{"compound": "Fe6SiGe2", "space_group": "P31m", "method": "r2SCAN", "lattice parameter along the a axis [angstrom]": 6.448, "lattice constant c [angstrom]": 3.038}
{"compound": "Heusler Co2FeSi", "system": "Pb_Si center, 1-in-8 replacement", "method": "r2SCAN", "lattice parameter along the a axis [angstrom]": 5.665, "mean dopant–neighbour distance over the 8 closest atoms [angstrom]": 2.567, "per-atom volume change ΔV/V0 [%]": 3.542}
{"compound": "Pb8S5SeTe2", "space_group": "P2/m", "system": "V_S^{×} center (site 3 of 3), 32-atom supercell", "method": "HSE06", "theoretical energy separation between the highest filled and lowest empty states [eV]": 0.183}
{"compound": "Pb8Se3Te5", "space_group": "Pmm2", "system": "V_Se^{×} center (site 3 of 3), relative to the pure elements, supercell of 32 atoms", "method": "r2SCAN", "E_form [eV]": 2.63}
{"compound": "NbMo8", "space_group": "I4/mmm", "system": "(110)-oriented surface, slab thickness = 13.3 Å", "method": "HSE06", "electronic DOS in a window of about ±0.2 eV centered on the Fermi energy [states/eV per atom]": 0.538}
{"compound": "SrMgAu", "space_group": "Pnma", "method": "PET-OMat-S (machine-learned potential)", "volume [Å³/atom]": 26.8}
{"compound": "Fe4Co3Ni3", "space_group": "Pm", "system": "neutral Ni vacancy (next to 4 Co, 6 Fe and 2 Ni), 40-atom cell", "method": "PBEsol", "remark": "doubtful", "electronic DOS in a window of about ±0.4 eV centered on the Fermi energy [states/eV per atom]": 1.198, "degree of spin polarisation around EF [%]": -8.90, "net μ_spin per cell [μB]": 40.88, "maximum local spin moment [μB]": 2.269}
{"compound": "Zr2Co2Al", "space_group": "P4/mbm", "system": "neutral O interstitial, 30-atom cell", "method": "HSE06", "electronic DOS in a window of about ±0.4 eV centered on the Fermi energy [states/eV per atom]": 0.570}
{"compound": "C40 CrSi2", "space_group": "P6222", "system": "(0001) surface, 12.6 Å film", "method": "LDA", "remark": "doubtful: it includes the strain energy of another functional's geometry", "surface energy [J/m2]": 2.23}
{"compound": "Ta4AuC2P", "space_group": "P-6m2", "system": "C_Au^{×} center, relative to the pure elements, supercell of 32 atoms", "method": "PET-OMAD-S (machine-learned potential)", "E_form [eV]": 3.66}
{"compound": "H3CuZnO3Cl", "space_group": "P21/m", "system": "neutral O vacancy (site 1 of 2), 36-atom cell", "method": "HSE06", "remark": "doubtful", "theoretical largest spacing between adjacent energy levels near the Fermi level [eV]": 2.275}
{"compound": "Sc3InAl2N6", "space_group": "C2/m", "system": "In_Sc^{×} center (site 2 of 2), 36-atom supercell", "method": "HSE06", "theoretical largest spacing between adjacent energy levels near the Fermi level [eV]": 2.559, "theoretical energy separation between the highest filled and lowest empty states [eV]": 2.559}